First-principles data

Compound	Space group	System	Method	Remark	Result
gaseous HfH2Cl	-	name: chlorodihydridohafnium	G0W0@ωB97X-D3(BJ)//ωB97X-D3(BJ)	not checked against measurements	binding energy of the occupied level numbered 1 from the HOMO, degenerate sets counted once 7.8 eV; binding energy of the occupied level numbered 2 from the HOMO, degenerate sets counted once 10.7 eV; binding energy of the occupied level numbered 3 from the HOMO, degenerate sets counted once 11.6 eV; binding energy of the occupied level numbered 4 from the HOMO, degenerate sets counted once 12.4 eV; binding energy of the occupied level numbered 5 from the HOMO, degenerate sets counted once 13.5 eV; binding energy of the occupied level numbered 6 from the HOMO, degenerate sets counted once 24.7 eV
H interstitial in amorphous In-Hf-O (In:Hf = 5:1)	-	net charge +1, hydroxide with In–O = 2.31 and 2.43 Å, Hf–O = 2.34 Å, shortest noncovalent H···O distance 1.93 Å	r2SCAN	a learned potential made the glass; this method's wavenumbers just missed their lab check	O-H stretching frequency in the harmonic approximation 3530 cm-1; O–H distance 0.976 Å; Bader atomic charge of H 0.58 e
amorphous In-Ga oxide (In:Ga = 3:1)	-	O atom (bonded to 3 In and 1 Ga; 2.91 Å from the defect) at an O vacancy holding one H (charge +1; as H on metal; the missing O was bonded to 2 In and 2 Ga; nearest metals Ga at 1.9 Å, In at 2.3 Å, Ga at 2.4 Å, In at 2.5 Å and Ga at 3.4 Å)	r2SCAN	not checked against measurements; a learned potential made the glass; the structure isn't a minimum in HSE06; includes a lasting rearrangement of the glass; without the cell's charged background, about 0.2 eV higher per unit of positive charge; with the core hole its sign may differ	O 1s binding energy shift without final-state effects, relative to the O average in the defect-free film 0.21 eV; O 1s binding energy shift in the initial-state approximation, relative to the same atom without the defect -0.01 eV
amorphous In-Ga-Zn-O (In:Ga:Zn = 1:3:2)	-	O atom (bonded to 1 In, 1 Ga and 1 Zn; to 1 In and 2 Zn without the defect; 3.52 Å from the defect) at interstitial H (charge -1; as a hydroxyl; nearest metals Zn at 2.3 Å, Zn at 2.4 Å, Ga at 2.6 Å, In at 2.6 Å and In at 3.0 Å)	LAK on r²SCAN geometries	such values missed their lab check; a learned potential made the glass; metals trap two of the electrons, and in HSE06 such forms are almost never as stable as charge +1	C_Q (e²qQ/h) of ¹⁷O 3.30 MHz
Sc-substituted perovskite SrZrO3 (1 Sc_Zr + 1 H_i per 8 f.u.)	-	most favorable arrangement found, cell and ions relaxed, space group P1, pseudo-cubic axes with a ≤ b ≤ c, monodomain fixed-strain response at 0 K	PBEsol	the same calculation in r2SCAN+rVV10 missed its lab check; the cell is polar, so this may be a frozen ferroelectric's response	minimum principal static relative permittivity 29.9; second-largest principal static dielectric constant 33.6; largest eigenvalue of the static dielectric tensor 39.6
orthorhombic Mo2C	Pbcn, #60	silicon atom occupying a carbon lattice site, chemical potentials bounded by the elemental phases or spontaneous vacancy formation, competing compounds not considered	r2SCAN	not checked against measurements	solution energy of Si under Mo-rich conditions, relative to bulk Si 2.67 eV; solution energy of Si under C-rich conditions, relative to bulk Si 3.18 eV
hydroxyl-covered α-Al2O3(0001) surface bearing 15.3 bridging OH groups nm⁻²	-	reaction O-H* + (O)2AlMe* → (O)3Al* + CH4 (later ligand exchange; following O-H* + AlMe3 → O-AlMe2* + CH4 and then O-H* + O-AlMe2* → (O)2AlMe* + CH4; the grafted Al is bonded to two O and one OH of the surface), 1.37 nm² surface cell	RPBE//r²SCAN+rVV10	r2SCAN+rVV10 missed its lab check on barriers	forward reaction barrier, Ea,fwd 1.13 eV; reverse reaction barrier relative to the adsorbed product state 1.18 eV
WOF4 adsorbed on Si-terminated tetragonal WSi2(112) precovered with 14.5 F per nm²	-	1.24 nm² cell	r²SCAN+rVV10//rev-vdW-DF2	the same calculation in rev-vdW-DF2 missed its lab check on clean surfaces; the surface itself rearranges; the layer has a lower arrangement that the search missed; may include a further rebuilding of the surface; it binds differently on the clean surface	adsorption energy difference from the bare surface (positive if weaker) -0.11 eV